DFT results

formula  space group  system  functional  result
SnPt$_{3}$Sr$_{2}$  R$\bar{3}$m, #166  neutral hydrogen at an interstitial site, 24-atom host supercell  SCAN  density of states within about 0.4 eV of the Fermi level 0.414 states/eV per atom
InPdCa  P31m, #157  -  DFT-LDA  density of states within about 0.4 eV of the Fermi level 0.504 states/eV per atom
CoMgB  P4/nmm, #129  neutral cobalt-site vacancy, 24-atom host supercell  r2SCAN meta-GGA  density of states within about 0.4 eV of the Fermi level 0.300 states/eV per atom
Al$_{3}$Ca$_{2}$Se$_{6}$  C2/m, #12  -  HSE06 hybrid DFT  density of states within about 0.4 eV of the Fermi level 0.292 states/eV per atom; highest zone-centre vibration of the computed cell 350.9 cm⁻¹
Al$_{3}$Ti  C2/m, #12  substitutional niobium impurity at the titanium site, substituted fraction x = 1/9  HSE06 hybrid DFT  density of states within about 0.4 eV of the Fermi level 0.373 states/eV per atom
Sr$_{3}$Si$_{5}$  P31m, #157  neutral hydrogen at an interstitial site, 24-atom host supercell  optB88-vdW  density of states within about 0.4 eV of the Fermi level 0.315 states/eV per atom
PtNb$_{2}$  P4/nmm, #129  -  r2SCAN+rVV10  density of states within about 0.4 eV of the Fermi level 0.795 states/eV per atom
SnRh$_{6}$Sb  Fm$\bar{3}$m, #225  substitutional arsenic impurity at the tin site, substituted fraction x = 1/4  DFT (PBEsol)  density of states within about 0.4 eV of the Fermi level 0.915 states/eV per atom
AuCrSe$_{4}$  P2/m, #10  -  DFT (PBEsol)  density of states within about 0.4 eV of the Fermi level 0.249 states/eV per atom; largest spin moment on one atom 2.683 μB
GaNiRh$_{2}$Sc$_{4}$  R$\bar{3}$m, #166  substitutional yttrium impurity at the scandium site (next to 1 Ga, 3 Ni, 4 Rh and 6 Sc), substituted fraction x = 1/16  HSE06 hybrid DFT  density of states within about 0.4 eV of the Fermi level 0.448 states/eV per atom
Al$_{3}$CuPt$_{4}$Sr$_{2}$  P$\bar{4}$m2, #115  -  DFT (PBEsol)  density of states within about 0.4 eV of the Fermi level 0.446 states/eV per atom
Al$_{5}$NiHf  P4/mmm, #123  substitutional titanium impurity at the hafnium site, substituted fraction x = 1/4  DFT-LDA  density of states within about 0.4 eV of the Fermi level 0.413 states/eV per atom